DFT results

We ran r²SCAN+rVV10 on trigonal Ge3TeSe2 in P3m1 and found that its volumetric mass density is 5.75 g/cm^3, its energy relative to competing phases is 55 meV atom⁻¹ and its atomization energy per atom is 3.48 eV per atom.